compound, symmetry, case, functional, density of states N(E) averaged over approximately E_F ± 0.2 eV [states/eV per atom]
tetragonal AlMoV4, P4/mmm, at 4 GPa, HSE06 hybrid DFT, 0.526